## VReS2Te2 in P-6m2, +3% biaxial strain in the (0001) plane
PBE+D3(BJ) results
cell volume per atom: 19.6 Å³/atom